DFT results

tetragonal Ag$_{12}$InSn$_{3}$ (P4/mmm), neutral missing Sn atom (VSn) (site 1 of 2), cell size N$_{atoms}$ = 32 / HSEsol (remark: doubtful) / density of states within about 0.4 eV of the Fermi level: 0.286 states/eV per atom